DFT results

α-quartz SiO2 (space group P3221), F on O's site next to a vacancy of Si, charge 0, spin 1/2, about C1 symmetry, nucleus: O with 1 Si at 1.65 Å, with the most spin by HSE06 → net p spin on the atom (in its PAW sphere) 0.720 electrons